DFT results

CsLiZrF6 (P312) | WC (remark: doubtful: it includes the strain energy of another functional's geometry) | formation energy from the elements: -3.5 eV/atom
Pd2CoSn (F-43m) | HSE (remark: doubtful: it includes the strain energy of another functional's geometry) | formation energy from the elements: -0.5 eV/atom
HfCo2Ni2Ga3 (P-4m2) | MACE-MPA-0 (machine-learned potential) | G_H: 51.32 GPa | VRH Young's modulus: 139.2 GPa | C11: 245.6 GPa | C12: 89.70 GPa | C13: 150.3 GPa | C33: 182.2 GPa
Ca2PdIr3Ge2P2 (C2) | PET-OMat-S (machine-learned potential) | G_H: 54.04 GPa | VRH Young's modulus: 139.2 GPa | Poisson's ratio from the Hill-averaged bulk and shear moduli: 0.288 | longitudinal wave speed c_L in a polycrystal: 4.435 km/s | shear sound speed (polycrystalline): 2.420 km/s | Debye temperature from elastic constants: 309.7 K
NbMnPtAl (F-43m) | MACE-MPA-0 (machine-learned potential) (remark: doubtful: the cell is unstable against strain in DFT) | C11: 148.5 GPa | C12: 154.0 GPa | C44: 72.10 GPa
H8TiAs2F6 (P-3m1) | rev-vdW-DF2 | cell volume per atom: 11 Å³ per atom
V2CrS4Se2 (P3m1), ε_biax = +2.25% in the (0001) plane | PBEsol+DMFT | largest long-lived d-shell local moment in the paramagnetic state: 0.533 μ_B | largest equal-time local magnetic moment of any d shell: 2.065 μ_B | quasi-particle mass in units of the bare band mass: 1.540
Fe5Hg (Cmmm) | DFT-LDA (remark: doubtful: it includes the strain energy of another functional's geometry) | formation energy from the elements: 0.2 eV/atom
Co5Ag3 (Pmm2) | GGA-PBEsol | DOS near E_F (about ±0.2 eV): 1.080 states/eV per atom | DOS spin polarization near E_F: -70.39 % | largest local magnetic moment (spin contribution): 1.729 μ_B
Ti2RuNiBi2 (I-42d), ε_biax = +1.6% in the (001) plane | PBE0-1/3 | calculated bandgap energy: 1.6 eV
B2 CoFe (Pm-3m), +1.6% uniaxial strain along [001], other dimensions held | rVV10 | DOS near E_F (about ±0.2 eV): 0.810 states/eV per atom | avg. Fermi velocity v_F: 3.678 10⁵ m/s | DOS spin polarization near E_F: -60.64 % | largest local magnetic moment (spin contribution): 2.801 μ_B | E_MAE (easy axis > 0): 0.018 meV per atom | magneto-crystalline anisotropy energy (MAE) per volume (positive values favour an easy axis): 0.247 MJ/m³; vs observed: unstrained Fe0.5Co0.5 (alloy): magnetic anisotropy constant -0.0068 MJ/m³ (293 K, K1; composition in %); unstrained CoFe (Pm-3m): ordered moment 2.9 μB (for Fe)
CuAu-ordered GaP0.5As0.5, ε_biax = -2% in the (001) plane | GGA-PBEsol | calculated minimum vertical band gap: 1.133 eV; vs observed: GaP0.5As0.5 (alloy, F-43m): smallest direct gap 2.04 eV (polycrystal, 1e+17 carriers per cm³, 300 K, electroreflectance)
Fr2AsOF5 (I4mm), uniaxial strain ε = -2.4% along [110] | r²SCAN+D4 | cell volume per atom: 21 Å³ per atom
PtB (R-3m) | HSE (remark: doubtful: it includes the strain energy of another functional's geometry) | formation energy from the elements: -0.3 eV/atom
C6H5ClN2 (P-1) | EV93 | calculated bandgap energy: 2.2 eV
BaMnOsO6 (P-31c) | GGA-PBEsol | calculated bandgap energy: 0.0 eV
ordered In0.75Ga0.25P0.75Sb0.25 (Amm2) | HSE | effective mass of electrons: 0.08 m_e
MnOs6Ga6 (Immm) | r²SCAN | density ρ: 13.09 g/cm³ | mean distance to the closest neighbouring atom: 2.610 angstrom | unit cell dimension a: 5.308 angstrom | cell length b: 8.360 angstrom | unit cell dimension c: 9.230 angstrom | mean bond length between the Os site and its 10 nearest neighbours: 2.657 angstrom
CsNa2Sb (R-3m) | PET-OMat-S (machine-learned potential) | lowest Γ-point phonon frequency excluding acoustic modes (imaginary reported as negative): 28.13 cm^-1
ZnInPTe (R3m) | N12 | Debye temperature from elastic constants: 260.6 K
Co3Ge2S2 (R-3m) | HSE | net spin moment: 0.1 μB/atom
CaRhSe3 (Cmcm), ε_biax = +1% in the (001) plane | GGA-PBEsol | calculated bandgap energy: 0.0 eV
Y3P2 (R-3m) | r²SCAN | cell volume per atom: 26 Å³ per atom
Y4FeRuCo2 (Pm), (010)-plane biaxial strain: +1.5%, cell clamped out of plane | GGA-PBEsol | mean distance to the closest neighbouring atom: 2.557 angstrom | minimum first-shell distance around Fe: 2.199 angstrom | d_max from Fe to its first coordination shell: 2.199 angstrom